Formula	Symmetry	Method	Hyperbolic bandwidth [eV]	Chroma	CIELAB L*	a*	b* value	Minimum ħω_p over polarizations [eV]
Zr₅Ge₄	No. 92	DFT-r2SCAN	0.00	4	75	-1	4	1.44
In₄PbBi₃	No. 140	r²SCAN+rVV10	0.00	1	92	-1	1	2.59
Sb₃AsTe₂	No. 15	r²SCAN+rVV10	0.00	0.0	95.2	0.00	0.0	7.75
C14 MgCo₂	-	DFT-r2SCAN	0.00	2	83	0.00	-2	6.01
Nb2AuAl3	P4/mmm	DFT-r2SCAN	0.00	4	79	1	4	4.24
Cu15Si4	I-43d	DFT-r2SCAN	0.00	1	78.8	1	0.0	4.22
Co3Ni13	Im-3m	r²SCAN+rVV10	0.00	3	85	1	-2	6.44
Co₄Ni₃	No. 166	r²SCAN+rVV10	0.00	3	84	3	1	6.28
Sc₂PdIn₈	No. 123	DFT-r2SCAN	0.00	3	84	1	3	3.49
Ti₂V₂C₃	No. 166	DFT-r2SCAN	0.00	5	77	1	4	3.18
Zr₅InBi₃	No. 193	r²SCAN+rVV10	0.00	6	76	4	5	2.19
YPdZn	Pnma	DFT-r2SCAN	0.00	7	79	1	7	2.68